DFT results

CaCu5-type Ni5Y
functional: LDA (VWN)
remark: doubtful: the smearing may have much effect on the result
maximum atom-resolved spin moment: 0.000 Bohr magnetons

MgMnOSe (Pm)
functional: PBE
maximum atom-resolved spin moment: 3.898 Bohr magnetons

Cl6LaPr (P-6), +1.6% biaxial strain parallel to (0001)
functional: PBEsol
maximum atom-resolved spin moment: 1.915 Bohr magnetons
strain energy per atom: 1.434 meV atom⁻¹
average in-plane stress (tensile positive): 0.650 GPa

Al9Ca3Gd2 (R3m)
functional: PBE+U
maximum atom-resolved spin moment: 7.070 Bohr magnetons